DFT results

At the DFT-PBEsol level, a neutral Cr vacancy (3-fold site) in Cr5B2Ge (I4/mcm) (32-atom cell, from the pure elements) shows an E$_f$ of 1.53 eV.
According to SevenNet-0 (machine-learned potential), In$_3$GaP$_3$Sb (Amm2) has a bulk modulus K of 51 GPa.
At the DFT-r2SCAN level, neutral antisite manganese on the calcium sublattice (Mn$_{\mathrm{Ca}}$) in a sheet of Ca$_2$MnBr$_6$ (supercell size: 27 atoms) shows an ionisation energy of 6.87 eV.
According to DFT (LDA), a neutral vacant niobium site (Va$_{\mathrm{Nb}}$) in barium iron niobate (Fm$\bar{3}$m) (40-site supercell, all Δμ = 0 relative to the elemental phases) (remark: not the ground state; doubtful: it includes the strain energy of another functional's geometry) has an E$_f$ of 8.97 eV.
At the r²SCAN+SOC level, the (010) surface of Cs2PdS2 (Immm) (11.0 Å film) shows a CBM depth below vacuum of 3.16 eV.
According to optB88-vdW, 1T-niobium disulfide (P$\bar{3}$m1) has a mean density of states in a window of roughly ±0.4 eV centred on E$_F$ of 0.537 states/eV per atom.
At the DFT-r2SCAN level, a neutral vacant oxygen site (Va$_{\mathrm{O}}$) (site 7 of 8) in MgFe$_2$P$_2$O$_8$ (P1) (supercell size: 26 atoms) shows a total spin moment per cell of 16 μB and a maximum local spin moment of 3.685 μB.
According to DFT-r2SCAN, ruthenium-site silicon (Si$_{\mathrm{Ru}}$) in tetragonal SRO (I4/mcm) (site fraction 1/8) has a cell parameter a of 5.485 Å, a c of 7.875 Å, an avg. dopant–NN distance (6 neighbors) of 1.830 Å and a ΔV/V (per-atom volumes) of -2.347 %.
According to rev-vdW-DF2, α-titanium trichloride has a net spin moment of 0.25 μB/atom.
According to MEAM (force field), Ti$_4$Co$_3$ (0001) (P6$_3$/m) (film thickness 10.5 Å) has a surface energy of 2.31 J/m^2.
According to DFT-r2SCAN, PdNiAuIn2 (P3m1) has a cell parameter a of 4.426 Å, a c of 10.73 Å, a density ρ of 10.80 g/cm^3, an avg. NN distance r$_{NN}$ of 2.591 Å and a minimum distance between any two atoms of 2.526 Å.
According to rVV10, a sheet of NaSnBr3 (Cmc21) (2 layers) has an electron effective mass of 0.40 mₑ.
At the DFT (LDA) level, platinum-site palladium (Pd$_{\mathrm{Pt}}$) in V$_7$Pt (Im$\bar{3}$m) (site fraction 1/4) (remark: doubtful: it includes the strain energy of another functional's geometry) shows a substitution energy E$_{sub}$ of 1.25 eV.
At the DFT-PBEsol level, the (11-20) surface of CaHSBr (P63mc) (8.7 Å film) shows an ionisation energy of 6.37 eV.
At the r²SCAN+D3(BJ) level, tantalum-site rhenium (Re$_{\mathrm{Ta}}$) (site 3 of 3) in 4H(a)-tantalum diselenide (site fraction 1/12) shows a mean density of states in a window of roughly ±0.4 eV centred on E$_F$ of 0.584 states/eV per atom.
At the DFT-HSE06 level, niobium-site zirconium (Zr$_{\mathrm{Nb}}$) (7-fold site) in Nb$_3$B$_4$ (C2/m) (site fraction 1/15) shows a substitution energy E$_{sub}$ of 0.07 eV.